First-principles data

## an O vacancy holding one H in amorphous In-Ga-Sn-Zn oxide (In:Ga:Sn:Zn = 2:1:1:2), mean over sites
HSE06 (relaxed in HSE06) results
remark: a learned potential made the glass; not checked against measurements
H incorporation energy per atom in the vacancy, referenced to H₂ gas, charge 0 when empty and +1 when filled, Fermi level at the CBM (negative is favorable): -0.41 eV
H incorporation energy per atom in the vacancy, referenced to H₂ gas, charge +2 when empty and +1 when filled, Fermi level at the CBM (negative is favorable): -0.15 eV